Computed values

TaCu2In (P4/mmm); PBEsol; crystal density: 11.55 g/cm3; avg. NN distance rNN: 2.722 Å; a-axis length: 2.908 Å; c: 7.187 Å; mean distance d_avg of the 9 nearest atoms from the Cu site: 2.751 Å
CsGeO6Cl (P312, No. 149); r2SCAN; electron band mass: 0.75 m_0
Ga2Sc3N5 (I-4m2, No. 119), ε_biax = -3.6% in the (001) plane, all other strains zero; r2SCAN; hole effective mass (harmonic mean over directions): 0.967 m_0; energy relative to the unstrained structure: 41.36 meV/atom; half-trace of the in-plane stress tensor (compression negative): -14.60 GPa
HfGeN2O (Cc, No. 9), (001) plane strained biaxially by -0.5%; evGW0@PBEsol; calculated VBM–CBM gap: 5.03 eV